Computed values

a Ga dangling bond (backed by two As and one O) near the interface of Al2O3 on Ga-terminated GaAs(001), 0.8 Å into the GaAs from interface 1, the upper cation-terminated (001) face of GaAs against Al2O3, total charge +1, reaction: Ga-H + H in a bond of the channel → bare Ga + H2; DFT (r2SCAN) (remark: one path at one site in one model; the bonds that change differ from those named; not checked against measurements); E_a,rev 1.02 eV